* CdMgCl₄, two-dimensional crystal, uniaxially strained in-plane by +1%, normal to a shortest lattice vector: DFT (PBEsol) transverse strain in the plane -0.300 %
* SnGeS₂, two-dimensional crystal, uniaxially strained in-plane by +0.75%, normal to a shortest lattice vector: rev-vdW-DF2 transverse strain in the plane -0.323 %